Simulation summary

With RPBE//rev-vdW-DF2, we obtain for the reaction 11/5 Ti5Si3(s) + SiH2I2(g) → 19/10 Ti5Si4(s) + TiH2(s) + 1/2 TiI4(g) (remark: this method missed its lab check, putting depositions too far uphill) a reaction energy from total electronic energies of -2.02 eV, a free energy change of the reaction at 200 °C, 1 bar of each gas of -1.40 eV, a free energy change of the reaction at 300 °C, 1 bar of each gas of -1.29 eV and a free energy change of the reaction at 400 °C, 1 bar of each gas of -1.16 eV. With rev-vdW-DF2, we obtain for the reaction Hf(MeCp)(NH)* + H* → Hf(NH)* + MeCpH* on Hf/N-terminated HfN(100) (MeCpH: 1-methylcyclopentadiene) (remark: this method puts whole depositions too far uphill) a reaction energy with each species adsorbed separately of 1.71 eV. With transition-state theory on r2SCAN+rVV10, we obtain for the reaction Si-O + HF → Si-F + H-O of one molecule with one Si-O bond in amorphous-phase Na<sub>2</sub>Si<sub>2</sub>O<sub>5</sub> (for one 1.57 Å Si–O bond chosen for a low-energy transition state, attacked Si bonded to 4 O, leaving O bonded to 1 Si and 3 Na at 94°, 99° and 127° to that bond) (remark: not checked against measurements; a learned potential made the glass; other bonds change too; the search is unsure in glasses with a metal; rough, as the saddle's unstable mode wasn't resolved; the attacked bond doesn't fully break; a higher saddle may lie on the way; no tunnelling or back reaction) a decadic logarithm of the rate in s⁻¹, normalised per bond, with the dissolved molecules in equilibrium with 1 bar of gas at 400 °C of 10.8 and a decadic logarithm of the rate in s⁻¹, normalised per bond, with the dissolved molecules in equilibrium with 1 bar of gas at 900 °C of 8.6. Calculations on the V<sub>O</sub>-Zn<sub>Ga</sub> complex in IGZO (P2/m) (Ga and Zn ordered in rows, charge 0, spin 1/2, on the O site with 2 Ga and 2 Zn at a mean 1.99 Å, about Cs symmetry, nucleus: In with 6 O at 2.15 to 2.21 Å, 3.57 Å from the atom with the most spin, mean of 2 alike) with HSE06 (remark: this charge is never the stable one; the isotropic part lacks core polarization) yield an A<sub>iso</sub>(¹¹⁵In) of 59.9 MHz and an anisotropic ¹¹⁵In hyperfine interaction constant b (A∥ = a + 2b) of 1.01 MHz. Calculations on (Mg, Sn) co-doped layered hexagonal GaN with 8.33% Mg and 8.33% Sn on the cation sites, layers held flat (zero stress, one Ga<sub>40</sub>Mg<sub>4</sub>Sn<sub>4</sub>N<sub>48</sub> special quasirandom structure (SQS)) with PBEsol (remark: not checked against measurements) yield an energy relative to the wurtzite phase of 383.9 meV per formula unit. With PBEsol, we obtain for in-plane N diffusion at the Cu(111)/TiN(111) coincidence interface (Ti-terminated TiN) (4:3 surface unit cells, twist angle 30°, in-plane strain in TiN of -2.4% and -2.4%) (remark: the same calculation in r2SCAN missed its lab check; an idealized interface) an interstitial N migration energy along [-101] of 0.80 eV and an interstitial N migration energy along [1-21] of 0.80 eV. With DD-PBE0 on HSE06 geometries, we obtain for the V<sub>O</sub>-Si<sub>Hf</sub> complex in ferroelectric orthorhombic hafnium oxide (charge +1, spin 1/2, on the O site with 4 Hf at a mean 2.18 Å, about C1 symmetry, nucleus: O with 3 Hf at 2.04 to 2.14 Å, 5.08 Å from the atom with the most spin) (remark: the electron may be partly the host's own) an isotropic ¹⁷O HFCC of -9.53 MHz, an axial component of the ¹⁷O hyperfine tensor, (A∥ − A<sub>iso</sub>)/2 of -1.74 MHz, a ¹⁷O quadrupole coupling constant of 2.00 MHz and an integrated spin magnetization in the atom's Voronoi volume of 0.012 electrons. Calculations on the ligand transfer F* + BCl3 → Cl* + BFCl2, which hands Cl to a top Hf atom (originally bonded to 6 F; already with 1 Cl in place of as many F) on (100) facet of HfF<sub>4</sub> (1.52 nm² surface cell) with r2SCAN+rVV10 yield a bond length of the newly formed Cl–Hf bond in the product state of 2.63 Å. Calculations on the gas-phase dissociation MoO2H(iPr-amd) → Mo(O)H(iPr-amd) + O (iPr-amd: N,N'-diisopropylacetamidinato) with r2SCAN-D4//ωB97X-D3(BJ) (remark: not checked against measurements; a ground state's spin is unsure) yield a bond dissociation energy (BDE) at 0 K of 6.58 eV. Calculations on Zn<sub>2</sub>SnO<sub>4</sub> (P<sub>4122</sub>) containing 7.7×10²⁰ cm⁻³ substitutional Mo on Sn sites (6.25% site fraction) (regularly spaced neutral dopants, constrained to the pristine r2SCAN cell, no SO coupling) with TASK on r2SCAN geometries (remark: not checked against measurements) yield a mean energy of the minority-spin Mo d level in the conduction band relative to the VBM of 4.56 eV, an onset of the minority-spin Mo d-derived conduction-band states above the VBM of 4.08 eV, an E<sub>top</sub>(Mo d, minority spin, in CB) − E<sub>VBM</sub> of 4.85 eV, an occupied fraction of the Mo d-derived minority-spin level inside the conduction band of 0.0 % and a fraction of the minority-spin Mo d conduction-band state localized on Mo of 73 %. With r2SCAN on r2SCAN+rVV10 geometries, we obtain for an O atom (in C2H7NOSb; bonded to H and Sb; accepting an H bond from O) of the adsorbed product of the step O-Sb(NMe2)2* + H2O → O-Sb(NMe2)(OH)* + HNMe2 (earlier: Sb(NMe2)3 binds at O-H and loses NMe2 as HNMe2) on α-cristobalite SiO<sub>2</sub>(101) surface with 4.9 single silanol groups per nm² (0.61 nm⁻² coverage) (remark: the product may have lower forms; less sure, as electrons probably drifted into a level that the hole pulls down) a Bader charge on O in the core-hole state, including the charge of the hole of -0.80 e and an adsorbate's uptake of Bader electrons in response to core ionisation (overstates the charge transfer) of 0.16. With PBEsol on rescaled r2SCAN geometries, we obtain for a free-standing 0.66 nm thick (112) film of NbP (I41md) (6 atomic layers, unlike faces with the top one Nb-terminated, with 3.4 O atoms/nm² adsorbed in an ordered layer on the top face, 300 K, current along [1-10]) (remark: not checked against measurements; for the clean film: functionals differ widely on its moments) a ballistic conductance normalised by that of the bare film for the same transport direction of 0.431. With ωB97M-V/SMD//B3LYP-D4, we obtain for the first intermediate in the aqueous cleavage of the Si-O bond of Si(CH3)2-O in the ring Si(CH3)2O(SiH2O) (a cluster model of a low-k organosilicate) by H3PO4 (3 further explicit waters, etchant at 1 mol/L, associative path; at this point: adduct) a Si–O(leaving group) Wiberg bond index of 0.61, an IAO net charge q(Si) of the central atom of 1.64 e and a partial charge on the leaving oxygen from intrinsic atomic orbital analysis of -0.98 e. Calculations on gaseous TaCl5(NH3) (name: amminepentachlorotantalum) with G0W0@ωB97X-D3(BJ)//ωB97X-D3(BJ) (remark: not checked against measurements) yield a negative of the energy of occupied level 7 relative to vacuum, counted from the highest, degenerate levels grouped of 13.5 eV, a negative of the energy of occupied level 8 relative to vacuum, counted from the highest, degenerate levels grouped of 14.0 eV, a negative of the energy of occupied level 9 relative to vacuum, counted from the highest, degenerate levels grouped of 14.3 eV, a negative of the energy of occupied level 10 relative to vacuum, counted from the highest, degenerate levels grouped of 15.4 eV, a negative of the energy of occupied level 11 relative to vacuum, counted from the highest, degenerate levels grouped of 18.9 eV and a negative of the energy of occupied level 12 relative to vacuum, counted from the highest, degenerate levels grouped of 24.6 eV. With LAK on r2SCAN geometries, we obtain for a Ga atom (bonded to 4 O at 1.81 to 1.89 Å) in amorphous In-Ga oxide (In:Ga = 1:5) (defect-free, quenched sample 8) (remark: such values missed their lab check; a learned potential made the glass) a C_Q(⁷¹Ga) of 13.6 MHz. With r2SCAN, we obtain for a Ga atom (bonded to 4 O; 3.06 Å from the defect) at interstitial H (charge +1; as a hydroxyl; nearest metals Zn at 2.4 Å, Zn at 2.4 Å, Zn at 2.5 Å, In at 2.7 Å and Zn at 2.8 Å) in amorphous In-Ga-Zn oxide (In:Ga:Zn = 1:1:2) (remark: not checked against measurements; a learned potential made the glass; includes a lasting rearrangement of the glass; without the cell's charged background, about 0.2 eV higher per unit of positive charge; with the core hole its sign may differ) a Ga 1s BE shift (initial state only) vs. mean Ga BE of the defect-free film of 0.01 eV and an initial-state chemical shift of the Ga 1s XPS binding energy from the same atom's defect-free value of 0.30 eV. Calculations on Ru<sub>2</sub>Al<sub>3</sub> (I4/mmm) (Os<sub>2</sub>Al<sub>3</sub>-type, (010)[100] shear, other stress components relaxed) with RPBE (remark: not checked against measurements; in r2SCAN an instability sets in before the peak) yield an engineering shear strain γ at the ideal shear strength of 31.5 %. With PBEsol on rescaled r2SCAN geometries, we obtain for a self-supporting film (orientation (110), thickness 1.13 nm) of cobalt disilicide (Fm-3m) (thickness: 6 atomic layers, adsorbate: Cl (ordered, top side only), coverage: 5 atoms/nm²) a density of states at the Fermi energy per conductor atom of 0.357 states/(eV atom). With binary-encounter-Bethe (BEB) theory on G0W0 levels//ωB97X-D3(BJ), we obtain for gaseous Cu(O2CH) (name: (formato)copper) (remark: not checked against measurements) an electron-impact TICS at 10 eV of 0.0266 Å², an electron-impact TICS at 12 eV of 0.336 Å², an electron-impact TICS at 15 eV of 1.14 Å², an electron-impact TICS at 20 eV of 2.72 Å², an electron-impact TICS at 30 eV of 5.20 Å² and an electron-impact TICS at 50 eV of 7.75 Å². Calculations on H interstitial close to the Si(110)/SiO<sub>2</sub> interface (0.3 Å into the Si from interface 1, bonded to 1 Si at charge +1 and to 1 Si at charge -1, E<sub>F</sub> at the Si VBM, vs. H<sub>2</sub> molecules) with r2SCAN (remark: one site in one model; not checked against measurements) yield a formation energy, charge state +1 of 0.41 eV and a formation energy, charge state -1 of 1.74 eV. With ωB97M-V//ωB97X-D3(BJ) (ωB97X-V for some structures), we obtain for the gas-phase ligand exchange Ru(acac)2(CO)2 + SiH2I2 → Ru(acac)I(CO)2 + SiH2IOC(CH3)(CHC(CH3)(O)) (acac: acetylacetonate) (remark: not checked against measurements) an activation enthalpy at 298 K relative to the separated reactants on the singlet surface of 55.9 kJ mol⁻¹. Calculations on the reaction Al(CH3)2F* → Al(CH3)F* + CH3* on Al-terminated D023-ZrAl3(110) with rev-vdW-DF2 yield an Al–C distance in the transition state, breaking bond of 2.53 Å, a magnitude of the imaginary vibrational wavenumber at the saddle point, slab kept rigid of 64 1/cm, a Q<sub>ads</sub>^TS (Bader, net) of -1.20 e and a change in forward activation energy on including zero-point energy of -0.01 eV. With HSE06, we obtain for the V<sub>B</sub>-O<sub>N</sub> complex in c-boron nitride (charge +1, spin 3/2, about C3v symmetry, nucleus: B with 4 N at 1.53 to 1.57 Å, 1.53 Å from the atom with the most spin, mean of 3 alike) (remark: a state with opposed spins is lower; not HSE06's ground state; in a test radical the isotropic part was over 25% off the all-electron value) a smallest-magnitude ¹¹B A-tensor principal component of -5.34 MHz, an intermediate-magnitude principal value of the ¹¹B hyperfine tensor of -8.20 MHz, a boron-11 HFC principal value (largest in magnitude) of -9.14 MHz and a core spin-polarisation contribution to the ¹¹B Fermi contact term of 0.60 MHz. With PBEsol, we obtain for diffusion of the pair of substitutional Cl and a vacancy on Ru sites along the Σ5 (210)[001] symmetric tilt grain boundary in CsCl-type RuAl (remark: not checked against measurements; may depend on the cell's width) a [001] migration barrier of 1.90 eV, a minimum migration barrier over directions, relative to the bulk value of -0.46 eV and a migration barrier in the easiest direction minus the bulk's, plus the segregation energy of -2.28 eV.